First-principles data

- Al3GaP2As2 [Amm2, no. 38]: GFN1-xTB (tight binding) V/N 21.8 Å3/atom
- In2GaAlAs3P [Cm], +1% biaxial strain in the (001) plane: hybrid DFT (HSE06) (remark: without LO-TO splitting) top zone-centre optical mode 349 cm^-1
- ScSb3SeTe5 [Pm, no. 6]: rVV10 (remark: doubtful) harmonic mean of the directional hole effective masses 0.164 m_0
- KAuS2 [P4/mbm, no. 127]: DFT-PBEsol (remark: without LO-TO splitting) top zone-centre optical mode 329 cm^-1
- Ba3ZrSn2O9 [P-3m1]: DFT (r2SCAN) (remark: doubtful: two programs disagree under PBEsol) κl,avg (300 K) 7.721 W m-1 K-1, basal-plane (⊥ c) lattice thermal conductivity at T = 300 K 7.726 W m-1 K-1, phonon thermal conductivity along the c-axis at 300 K 7.712 W m-1 K-1, directionally averaged lattice thermal conductivity at 300 K without isotope scattering 7.794 W m-1 K-1
- Hg4SSeTe2 [I-42m, no. 121]: PET-MAD-S 1.6 (machine-learned potential) V/N 31.6 Å3/atom
- ScAgCuIn [F-43m, no. 216], biaxial ε∥ = +1%, (001) plane: SG4 V/N 17.4 Å3/atom
- Sc2SbBi [P63/mmc, no. 194]: DFT (r2SCAN) E_f -1.01 eV atom⁻¹
- Rb2TlGaSe6 [Cm, no. 8], fixed K2TlGaSe6 cell: PET-OMat-S (machine-learned potential) minimum optical phonon frequency ω_min at the Γ point (imaginary modes negative) 21.22 cm^-1
- RbKAuAs [Ama2, no. 40]: SCAN+rVV10 calculated minimum vertical band gap 1.182 eV
- Zn4As2IBr [I-4]: r2SCAN+D3(BJ) effective mass of electrons 0.14 m_0
- BaAg2HfS4 [I222, no. 23]: PET-OMat-S+D3(BJ) (machine-learned potential) E_f -1.21 eV atom⁻¹
- PdPt5Ag2 [Immm, no. 71]: HISS electronic density of states near the Fermi level (within about 0.2 eV) 0.602 states/eV per atom
- MgZnSi2Sb3P [P1], -0.8% uniaxial strain along [001]: hybrid DFT (HSE06) calculated minimum vertical band gap 1.289 eV, E_strained − E_unstrained 0.447 meV per atom, uniaxial tensile stress (negative in compression) -0.679 GPa
- NaTl3Br4 [Cmmm, no. 65], +3% uniaxial deformation along [010], cell otherwise fixed: r2SCAN0+SOC calculated band gap 3.37 eV
- Hf2VN3 [Immm, no. 71]: hybrid DFT (HSE06) (remark: without LO-TO splitting) top zone-centre optical mode 584 cm^-1